Calculated properties

Ti4Nb4Rh (space group I4/mmm), (100) slab, slab thickness = 9.6 Å; r2SCAN meta-GGA; surface energy: 2.03 J/m²
RbMgAgTe2 (space group I-4m2), (100) slab, slab thickness = 6.7 Å; HISS+SOC (remark: doubtful: it includes the strain energy of another functional's geometry); surface energy: 0.45 J/m²
ordered Cd0.2Zn0.8Se0.2Te0.8 (space group R3m), (11-20) slab, slab thickness = 8.6 Å; r2SCAN+SOC (remark: doubtful: it includes the strain energy of another functional's geometry); surface energy: 0.26 J/m²
Nb5Ga3 (space group I4/mcm), (101) slab, slab thickness = 4.5 Å; GGA-PBEsol; surface energy: 2.17 J/m²
Ru4Ni (space group Immm), (001) slab, slab thickness = 19.6 Å; HISS (remark: doubtful: it includes the strain energy of another functional's geometry); surface energy: 2.81 J/m²
Pd5Sn (space group Cmme), (110) slab, slab thickness = 4.5 Å; GGA-PBEsol; surface energy: 1.50 J/m²
BaSn2O3 (space group Imma), (001) surface, 15.4 Å film; HSE06 hybrid DFT (remark: doubtful: it includes the strain energy of another functional's geometry); surface energy: 0.21 J/m²
Ti2Te (space group C2/m), (001) surface, 9.4 Å film; r2SCAN meta-GGA; surface energy: 0.52 J/m²
Ti6C5O (space group C2/m), (010) slab, slab thickness = 4.5 Å; GGA-PBEsol; surface energy: 4.28 J/m²
In2GaPSb2 (space group P3m1), (11-20) slab, slab thickness = 6.5 Å; GGA-PBEsol; surface energy: 0.52 J/m²
ZrRh2 (space group Pnma), (100) slab, slab thickness = 11.1 Å; HSEsol (remark: doubtful: it includes the strain energy of another functional's geometry); surface energy: 2.39 J/m²
MoCr8 (space group I4/mmm), (101) slab, slab thickness = 8.1 Å; PET-OMat-S (machine-learned potential); surface energy: 3.28 J/m²